First-principles data

orthorhombic Hg₃Pd₆Mg₃LaSr₂ (No. 22) by DFT-PBEsol → density of states within about 0.4 eV of the Fermi energy 0.424 states/eV per atom, excess enthalpy over a mechanical mixture of I4̄m2 SrMgPd₂Hg and I4̄m2 LaMgPd₂Hg 4.632 meV/atom